crystal; experimental value; functional; remark; result
P63mc ZnO(10-10) on Fm-3m K2Se(111); -; r2SCAN+rVV10 with HSE06 band edges; -; "band offset VBM(ZnO) − VBM(K2Se) -1.09 eV; band offset CBM(ZnO) − CBM(K2Se) -1.53 eV"
Cmcm CaSO4 (010) grown on P42/mnm RuIn3 (001); -; r2SCAN+rVV10 with HSE06 band edges; -; "band offset VBM(CaSO4) − VBM(RuIn3) -4.49 eV; band offset CBM(CaSO4) − CBM(RuIn3) 3.17 eV"
Pnma SrCaGe (100) grown on Fm-3m SrS (100); -; r2SCAN+rVV10 with HSE06 band edges; -; "band offset VBM(SrCaGe) − VBM(SrS) 2.98 eV; band offset CBM(SrCaGe) − CBM(SrS) 0.42 eV"
P41212 MgAs4(100) on P-4m2 Ga2AsP(112) [zincblende (110)]; -; r2SCAN+rVV10 with HSE06 band edges; -; "band offset VBM(MgAs4) − VBM(Ga2AsP) 0.33 eV; band offset CBM(MgAs4) − CBM(Ga2AsP) -0.02 eV"
Pnma PrScO3 (100) grown on P-4m2 HgCdTe2 (100) [zincblende (110)]; -; r2SCAN+rVV10 with HSE06 band edges; 4f levels left out; "band offset VBM(PrScO3) − VBM(HgCdTe2) -2.34 eV; band offset CBM(PrScO3) − CBM(HgCdTe2) 3.29 eV"
Fd-3m Si(111) on Fd-3m Ge(111); the interface of Si with Ge: valence band offset 0.17 eV (Ge's edge is the higher, Si overlayer on f substrate, photoemission), conduction band offset 0.05 eV (in size, (001) face, Ge deposited by CVD on (001) Si, probably not pseudomorphic, reverse-bias capacitance); r2SCAN+rVV10 with HSE06 band edges; not checked against measurements; "band offset VBM(Si) − VBM(Ge) -0.97 eV; band offset CBM(Si) − CBM(Ge) -0.53 eV"
Pnma MoO3(100) on I-42d MgGeP2(110); -; r2SCAN+rVV10 with HSE06 band edges; -; "band offset VBM(MoO3) − VBM(MgGeP2) -1.93 eV; band offset CBM(MoO3) − CBM(MgGeP2) -0.81 eV"
C2/c Li3TaO4 (001) grown on Pnma MoO3 (100); -; r2SCAN+rVV10 with HSE06 band edges; -; "band offset VBM(Li3TaO4) − VBM(MoO3) 1.70 eV; band offset CBM(Li3TaO4) − CBM(MoO3) 4.65 eV"
Pmc21 AlInN2(010) [wurtzite (10-10)] on C2/c Nb2O5(100); -; r2SCAN+rVV10 with HSE06 band edges; -; "band offset VBM(AlInN2) − VBM(Nb2O5) 1.38 eV; band offset CBM(AlInN2) − CBM(Nb2O5) -0.21 eV"
P-3m1 BaMg2Sb2 (0001) grown on I-42m Cu2CdGeSe4 (001); -; r2SCAN+rVV10 with HSE06 band edges; -; "band offset VBM(BaMg2Sb2) − VBM(Cu2CdGeSe4) 0.61 eV; band offset CBM(BaMg2Sb2) − CBM(Cu2CdGeSe4) 0.94 eV"
I-42m Cu2CdGeTe4 (001) grown on Fd-3m Si (100); -; r2SCAN+rVV10 with HSE06 band edges; -; "band offset VBM(Cu2CdGeTe4) − VBM(Si) 0.45 eV; band offset CBM(Cu2CdGeTe4) − CBM(Si) -0.14 eV"
P4/nmm BaHI (001) grown on F-43m GaN (110); -; r2SCAN+rVV10 with HSE06 band edges; -; "band offset VBM(BaHI) − VBM(GaN) -0.01 eV; band offset CBM(BaHI) − CBM(GaN) 0.48 eV"
F-43m ScAuSn (110) grown on Pa-3 PtP2 (110); -; r2SCAN+rVV10 with HSE06 band edges; -; "band offset VBM(ScAuSn) − VBM(PtP2) 0.73 eV; band offset CBM(ScAuSn) − CBM(PtP2) -0.87 eV"
P63/mmc CuAlO2(10-10) on Fm-3m PbSe(111); -; r2SCAN+rVV10 with HSE06 band edges; -; band offset VBM(CuAlO2) − VBM(PbSe) -1.89 eV
F-43m SiGe(110) on P-3m1 MgAl2C2(10-11); -; r2SCAN+rVV10 with HSE06 band edges; -; "band offset VBM(SiGe) − VBM(MgAl2C2) 0.59 eV; band offset CBM(SiGe) − CBM(MgAl2C2) -0.93 eV"
I-42d MgSiAs2 (001) grown on F-43m GaAs (100), lattice match 2; -; r2SCAN+rVV10; not checked against measurements; "band offset VBM(MgSiAs2) − VBM(GaAs) -0.28 eV; band offset CBM(MgSiAs2) − CBM(GaAs) 0.24 eV"